Computed values

Calculations on interstitial Ir in 4H-SiC (P63mc) (4H polytype, charge +2, spin 1/2, about Cs symmetry, nucleus: Ir with 6 C at 2.17 to 2.36 Å and 5 Si at 2.18 to 2.63 Å, part of the defect and with the most spin) with PBEsol on HSE06 geometries (remark: transition-metal guests' couplings missed their lab check; this charge is never the stable one; sensitive to the k-mesh; much of the isotropic part may be the PAW potential's error; the PAW potential made test molecules' isotropic parts too large; the orbital term is left out, and may be large; the isotropic part lacks core polarization) yield an isotropic ¹⁹³Ir hyperfine coupling a of -9.47 MHz. With PBEsol on HSE06 geometries, we obtain for Ir_Al in corundum (aluminum oxide) (charge -3, spin 1/2, about C1 symmetry, nucleus: Ir with 3 O at 1.98 to 2.25 Å, part of the defect and with the most spin) (remark: transition-metal guests' couplings missed their lab check; this charge is never the stable one; much of the isotropic part may be the PAW potential's error; the PAW potential made test molecules' isotropic parts too large; the orbital term is left out, and may be large; the isotropic part lacks core polarization) an isotropic ¹⁹³Ir hyperfine coupling a of 297 MHz.